First-principles data

DFT (r2SCAN) gives K2CoCrS4 [C2] a formation enthalpy of -1.0 eV atom⁻¹.
r2SCAN+U gives LiPdCrF6 [P42nm] a formation enthalpy of -2.5 eV atom⁻¹.
r2SCAN+rVV10 predicts that LaLuS3 [Cmcm] has a formation enthalpy of -2.5 eV atom⁻¹.
DFT-PBE gives Li2(HF2)F [R-3m] a formation enthalpy of -2.5 eV atom⁻¹.
DFT (r2SCAN) predicts that RbK5O3 [P4/nmm] has a formation enthalpy of -1.1 eV atom⁻¹.
r2SCAN+D3 gives LiAlTe2 [R3m] a formation enthalpy of -0.7 eV atom⁻¹.
DFT (r2SCAN) predicts that Na2Ga2As2O [P-6m2] has a formation enthalpy of -0.9 eV atom⁻¹.
DFT (r2SCAN) gives Ni6Zn2CN [P4/mmm] a formation enthalpy of -0.1 eV atom⁻¹.
DFT (r2SCAN) predicts that Cs3AuSn4 [P-4m2] has a formation enthalpy of -0.4 eV atom⁻¹.
DFT (r2SCAN) predicts that NaTi2O4 [Cmcm] has a formation enthalpy of -3.0 eV atom⁻¹.
r2SCAN+U gives Li2Ni3Fe2O7 [Cm] a formation enthalpy of -1.6 eV atom⁻¹.
DFT (r2SCAN) gives Rb2Y2NF5 [P4/mmm] a formation enthalpy of -3.2 eV atom⁻¹.
DFT-PBE gives PbI2 [Cmmm] a formation enthalpy of -0.6 eV atom⁻¹. As measured, PbI2 (trigonal, P-3m1) has a formation enthalpy of -175.5 kJ/mol, or -0.6063 eV/atom (298 K).
hybrid DFT (HSE06) gives Tl2Hf(BO3)2 [R-3m] a formation enthalpy of -2.4 eV atom⁻¹.
DFT (r2SCAN) gives LaPt2Al2 [P4/nmm] a formation enthalpy of -1.2 eV atom⁻¹.
DFT (r2SCAN) gives NiAu2Zn [P4/mmm] a formation enthalpy of -0.1 eV atom⁻¹.
DFT (r2SCAN) predicts that Mn2Ge3 [P-3m1] has a formation enthalpy of 0.1 eV atom⁻¹.
r2SCAN+rVV10 predicts that Rb3FeO3 [C2/m] has a formation enthalpy of -1.6 eV atom⁻¹.
r2SCAN+rVV10 predicts that NbO2Br [Ama2] has a formation enthalpy of -2.4 eV atom⁻¹.
hybrid DFT (HSE06) predicts that Y3AlO6 [Cmc2_1] has a formation enthalpy of -3.6 eV atom⁻¹.
DFT (r2SCAN) predicts that V2CH [P3m1] has a formation enthalpy of -0.5 eV atom⁻¹.
DFT (r2SCAN) gives KBPO4F [Cc] a formation enthalpy of -2.6 eV atom⁻¹.
r2SCAN+U gives ZnFe5O8 [R3m] a formation enthalpy of -1.7 eV atom⁻¹.
DFT-PBE gives Eu5Au11In4 [I4/m] a formation enthalpy of -0.6 eV atom⁻¹.